Simulation summary

- InGaTe3 in Cc, (010) surface, 12.8 Å film: PBEsol electron affinity 4.34 eV
- Zr3Sn2Se8(110) slab in C2/m, #12, t_film = 20.0 Å: HISS electron affinity 4.30 eV
- GaCr2C(11-20) slab in R3m, #160, t_film = 7.1 Å: PBEsol+DMFT largest lasting moment of a d shell in the paramagnet 2.493 μB, largest instantaneous moment of a d shell 2.974 μB
- perovskite SnBaO3: GLLB-SC calculated band gap 3.01 eV; vs expt.: band gap 3.1 eV (perovskite)
- Bi4Mg5Sr in P-3m1, #164, neutral Mg vacancy (V_Mg) (6-fold site), 40-atom host supercell, chemical potentials taken from the elemental phases: PET-OMAD-S (machine-learned potential) formation energy 1.25 eV
- Ni4Co(001) slab in I4/m, #87, t_film = 3.5 Å: PBEsol+DMFT largest lasting moment of a d shell in the paramagnet 1.758 μB, largest instantaneous moment of a d shell 1.906 μB
- ordered HfSb0.25As0.5P0.25 in P-6m2, #187, Sn-on-Sb substitution (Sn_Sb), sublattice concentration 1/4: r2SCAN+D3(BJ)+SOC density of states within about 0.4 eV of the Fermi level 0.293 states/eV per atom
- Nb2Pd in Fmmm, (100) surface, 5.4 Å film: r²SCAN work function 3.84 eV
- TaFe4Al3 in P4/mmm, (110) surface, 8.3 Å film: HSE06 calculated band gap 0.00 eV
- Sn2Si5C in I-4, #82: PBEsol bulk modulus 93 GPa
- PdSrSb(100) slab in I41md, #109, t_film = 4.5 Å: HSE06 work function 3.19 eV
- ordered Sn6Ge0.5Si0.5O8 in P3m1, #156, neutral O vacancy (V_O) (site 6 of 8), 30-atom host supercell, chemical potentials taken from the elemental phases: LDA (remark: doubtful: it includes the strain energy of another functional's geometry) formation energy 4.12 eV
- Ti4C3S in P63/mmc, #194: PBEsol density of states within about 0.4 eV of the Fermi level 0.266 states/eV per atom
- AlBaSiF in P4/nmm, #129, neutral Si vacancy (V_Si), 32-atom host supercell: PBEsol (remark: doubtful: the moment doesn't fit the electron count, so bands are partly filled on this k-mesh) net spin moment of the cell 0.846 μB, largest spin moment on one atom 0.044 μB
- In2Sc6N(111) slab in Fm-3m, #225, t_film = 5.1 Å: LDA (remark: doubtful: it includes the strain energy of another functional's geometry) surface energy 1.46 J/m²
- WCo5 in P-62m, (10-10) surface, 7.5 Å film: PBEsol mean distance to the nearest neighbour 2.409 Å, distance between the film's outermost nuclei 6.222 Å, shortest distance between two atoms 2.364 Å